We ran HISS on Mn3Pb intermetallic in No. 225 (remark: not the ground state) and found that its calculated E_gap is 0.0 eV.

We ran PBEsol on Li2BaCaSb2 (lithium barium calcium antimonide) in No. 164 and found that its Hill shear modulus is 29.19 GPa, its Young's modulus E in the Hill approximation is 69.19 GPa, its single-crystal elastic constant C11 is 81.24 GPa, its single-crystal elastic constant C12 is 15.70 GPa and its single-crystal elastic constant C13 is 18.79 GPa.

We ran TASK on Ca2CdP2 (calcium cadmium phosphide) in No. 156 and found that its effective mass of electrons is 0.18 m_e.

When NbTiGeC in No. 164 is calculated with r2SCAN, the DOS near EF (about ±0.2 eV) is 0.415 states/eV per atom.

We ran r2SCAN on AlGaO2 (aluminum gallium oxide) in No. 9 and found that its density ρ is 3.561 g/cc, its ⟨dNN⟩ is 1.809 Å, its lattice parameter along the a axis is 5.706 Å, its b is 8.218 Å, its c-axis lattice parameter is 5.701 Å and its angle β between the conventional lattice vectors a and c is 116.1 °.

When CdSbBr in No. 11 (in the CdSbI lattice) is calculated with optB88-vdW (remark: doubtful: differences from other cells or methods may come from unequal k-meshes, smearings or other settings; without LO-TO splitting), the top zone-centre optical mode is 171 1/cm.

When Mg2GeO4 (magnesium orthogermanate) in No. 36 (P = 5 GPa) is calculated with HSE06, the calculated lowest direct band-gap energy E_dir is 5.713 eV. In experiments on Mg2GeO4 (spinel, Fd-3m), the optical gap is 5.1 eV (film, spectroscopic ellipsometry).

We ran MACE-MPA-0 (machine-learned potential) on BeZnS2 in P3m1 and found that its mean atomic volume is 17 Å³ per atom.

When Mn4STe3 in No. 160 (in the Zn4STe3 lattice) is calculated with r2SCAN, the DOS near EF (about ±0.2 eV) is 0.239 states/eV per atom, the spin polarization near the Fermi level is -61.36 % and the largest single-site spin moment (m_max) is 4.503 μ_B.

We ran HSE06+BSE on SnBr4 (tin(IV) bromide) in No. 215 (in the SnCl4 lattice) and found that its EB of the lowest-lying direct exciton is 0.816 eV and its energy of the first bright exciton is 2.358 eV.

We ran r2SCAN on Ba2WO5 in Pnma (+1% uniaxial strain along [001]) and found that its static dielectric constant ε0 is 105.

When ZrRuRhGa intermetallic in No. 216 (sheared by +1.12% between the [110] and [001] axes) is calculated with HSEsol, the DOS near EF (about ±0.2 eV) is 0.036 states/eV per atom, the energy difference ΔE with respect to the unstrained lattice is 0.719 meV per atom and the tangential stress is 1.378 GPa.

We ran PET-OMAD-S (machine-learned potential) on YTi2Al9 in P-3m1 and found that its bulk modulus B is 90 GPa.

We ran HSE06 on Cs2PdSe2 (cesium palladium selenide) in No. 71 and found that its calculated E_gap is 1.9 eV.

When CdSnSb2 in I-42d (+2.4% biaxial strain in the (100) plane) is calculated with PBEsol, the energy difference ΔE with respect to the unstrained lattice is 5.939 meV per atom and the avg. in-plane stress (+ = tension) is 1.155 GPa.

When HfTlS2Cl in No. 11 (uniaxially strained by -3% along [010]) is calculated with HSE06, the calculated E_gap is 2.1 eV.

When θ-alumina in No. 12 (-2% (001) biaxial strain) is calculated with r2SCAN, the largest Al–ligand distance in the first coordination shell is 1.967 Å and the strain perpendicular to the (001) plane is 1.128 %.

We ran PBEsol on SrCa2As2 (strontium calcium arsenide) in No. 164 (-2.4% (0001) biaxial strain) and found that its energy difference ΔE with respect to the unstrained lattice is 7.876 meV per atom and its avg. in-plane stress (+ = tension) is -1.806 GPa.

We ran r2SCAN+rVV10 on Lu2CoNi3 intermetallic in No. 166 and found that its total magnetic moment per atom is 0.3 Bohr magnetons per atom.

We ran r2SCAN on Hf2Pd intermetallic in No. 139 and found that its DOS near EF (about ±0.2 eV) is 0.591 states/eV per atom, its average band velocity magnitude at EF is 4.976 10⁵ m/s, its Hill shear modulus is 58.24 GPa, its Young's modulus E in the Hill approximation is 154.2 GPa, its single-crystal elastic constant C11 is 240.9 GPa and its single-crystal elastic constant C12 is 91.35 GPa.

When LaInGe (lanthanum indium germanide) in No. 156 is calculated with BEEF-vdW, the enthalpy of formation is -0.6 eV atom⁻¹.

We ran MACE-MPA-0 (machine-learned potential) on Sr2Sb2O5 in C2/m and found that its mean atomic volume is 19 Å³ per atom.

We ran SOGGA on Sn3Mg2S3Se2 in No. 166 and found that its enthalpy of formation is -0.7 eV atom⁻¹.

When Ag2Te2Se in C2/m (+2.4% shear strain between [100] and [010]) is calculated with PBEsol+SOC, the DOS near EF (about ±0.2 eV) is 0.524 states/eV per atom.